Crystal, Space group, Case, Functional, Remark, Substitution energy [eV]
Y4ZnGa3, Pmm2, "tin substitutional on gallium (site 3 of 3), 1/12 substitution", BEEF-vdW, doubtful: it includes the strain energy of another functional's geometry, -0.15